DFT results

1. SrAuAs (space group P63/mmc), Ge substituting for As, 1 in 8: DFT (r2SCAN) (remark: doubtful) total spin magnetic moment of the cell 0.332 Bohr magnetons, largest single-site spin moment (m_max) 0.031 Bohr magnetons
2. FeSeO4 (space group Pmn21), N-for-O substitution (N_O) (site 1 of 3), N doping level: 3.12%: DFT (PBEsol) (remark: not the ground state) total spin magnetic moment of the cell 33 Bohr magnetons, largest single-site spin moment (m_max) 3.536 Bohr magnetons
3. TiMg2SiN4 (space group Pmn21), neutral vacancy on the Si sublattice (V_Si), 32-atom supercell: DFT (r2SCAN) total spin magnetic moment of the cell 4 Bohr magnetons, largest single-site spin moment (m_max) 0.643 Bohr magnetons
4. MoW3S2Se6 (space group Cm), Nb-for-W substitution (Nb_W) (next to 6 Se), substituted fraction x = 1/6: HLE16 (remark: doubtful) total spin magnetic moment of the cell 0.489 Bohr magnetons, largest single-site spin moment (m_max) 0.199 Bohr magnetons
5. karrooite (Ti2MgO5), Sb-for-Ti substitution (Sb_Ti), substituted fraction x = 1/12: DFT (r2SCAN) total spin magnetic moment of the cell 1 Bohr magnetons, largest single-site spin moment (m_max) 0.161 Bohr magnetons
6. BeP2 (space group C2/c), Cl-for-P substitution (Cl_P) (site 1 of 5), substituted fraction x = 1/48: TASK (remark: doubtful: the moment doesn't fit the electron count, so bands are partly filled on this k-mesh) total spin magnetic moment of the cell 0.987 Bohr magnetons, largest single-site spin moment (m_max) 0.184 Bohr magnetons
7. ZrAg2Rb2Se2Te2 (space group C2), neutral Se-on-Ag antisite defect (Se_Ag) (site 2 of 2), 36-atom supercell: DFT (PBEsol) (remark: doubtful: the moment doesn't fit the electron count, so bands are partly filled on this k-mesh) total spin magnetic moment of the cell 0.502 Bohr magnetons, largest single-site spin moment (m_max) 0.083 Bohr magnetons
8. tetragonal WO3 (space group P4/ncc), Mg-for-W substitution (Mg_W), substituted fraction x = 1/8: hybrid DFT (HSE06) (remark: doubtful) total spin magnetic moment of the cell 3.999 Bohr magnetons
9. AlGa6As7 (space group R3), neutral vacancy on the Ga sublattice (V_Ga) (site 1 of 2), 42-atom supercell: DFT (r2SCAN) (remark: doubtful) total spin magnetic moment of the cell 0.000 Bohr magnetons, largest single-site spin moment (m_max) 0.000 Bohr magnetons
10. double perovskite TaAlSr2O6, Ir-for-Ta substitution (Ir_Ta), substituted fraction x = 1/4: DFT (r2SCAN) total spin magnetic moment of the cell 2 Bohr magnetons, largest single-site spin moment (m_max) 1.094 Bohr magnetons
11. Gd5Se2O10Br3 (space group C2/m), Nb-for-Se substitution (Nb_Se), substituted fraction x = 1/4: DFT (PBEsol) total spin magnetic moment of the cell 69 Bohr magnetons, largest single-site spin moment (m_max) 6.858 Bohr magnetons
12. Rb6AlSb3 (space group P21/m), Si substituting for Al, 1 in 4: DFT (PBEsol) (remark: doubtful) total spin magnetic moment of the cell 0.499 Bohr magnetons, largest single-site spin moment (m_max) 0.093 Bohr magnetons
13. GeAs2, neutral Ge-on-As antisite defect (Ge_As) (site 4 of 4) in a sheet, 48-atom supercell: WC (remark: doubtful: the moment doesn't fit the electron count, so bands are partly filled on this k-mesh) total spin magnetic moment of the cell 0.500 Bohr magnetons, largest single-site spin moment (m_max) 0.065 Bohr magnetons
14. Ti2ScYO7 (space group C2), N-for-O substitution (N_O) (site 3 of 4), N doping level: 14.3%: DFT (r2SCAN) total spin magnetic moment of the cell 1 Bohr magnetons
15. CsCOF3 (space group P21/c), N substituting for O, 1 in 4: DFT (r2SCAN) total spin magnetic moment of the cell 1 Bohr magnetons, largest single-site spin moment (m_max) 0.440 Bohr magnetons
16. PbLi2K2O4 (space group C2/m), neutral interstitial F atom (F_i), 27-atom supercell: DFT (r2SCAN) total spin magnetic moment of the cell 1 Bohr magnetons, largest single-site spin moment (m_max) 0.662 Bohr magnetons
17. CN (space group Pnnm), Be-for-N substitution (Be_N), Be doping level: 6.25%: r2SCAN+rVV10 total spin magnetic moment of the cell 1 Bohr magnetons, largest single-site spin moment (m_max) 0.230 Bohr magnetons
18. K2NaIrH6 (space group Fm-3m), Ti substituting for Ir, 1 in 4: MS2 total spin magnetic moment of the cell 1 Bohr magnetons, largest single-site spin moment (m_max) 0.841 Bohr magnetons
19. La2H2Cl3I (space group P3m1), neutral La interstitial, 32-atom cell: r2SCAN+D3(BJ) total spin magnetic moment of the cell 3 Bohr magnetons, largest single-site spin moment (m_max) 0.351 Bohr magnetons
20. AlFeLa2O6 (space group I4/m), Zn-for-Fe substitution (Zn_Fe), substituted fraction x = 1/4: r2SCAN+rVV10 (remark: not the ground state) total spin magnetic moment of the cell 14 Bohr magnetons, largest single-site spin moment (m_max) 4.000 Bohr magnetons
21. Zn5Cd5S8Te2 (space group P1), Tl-for-Cd substitution (Tl_Cd) (site 5 of 5), substituted fraction x = 1/10: DFT-LDA (remark: doubtful) total spin magnetic moment of the cell 0.333 Bohr magnetons, largest single-site spin moment (m_max) 0.087 Bohr magnetons
22. Cd7S2Se3Te2 (space group Cm), As-for-Te substitution (As_Te) (site 2 of 2), substituted fraction x = 1/6: DFT (r2SCAN) (remark: doubtful) total spin magnetic moment of the cell 0.179 Bohr magnetons, largest single-site spin moment (m_max) 0.027 Bohr magnetons
23. Ba3SiO (space group Imma), neutral vacancy on the O sublattice (V_O), 30-atom supercell: DFT (r2SCAN) (remark: doubtful: the moment doesn't fit the electron count, so bands are partly filled on this k-mesh) total spin magnetic moment of the cell 1.021 Bohr magnetons, largest single-site spin moment (m_max) 0.028 Bohr magnetons
24. HgCdMg2Te4 (space group I-4), Sb-for-Te substitution (Sb_Te), substituted fraction x = 1/16: HISS (remark: doubtful) total spin magnetic moment of the cell 1 Bohr magnetons, largest single-site spin moment (m_max) 0.302 Bohr magnetons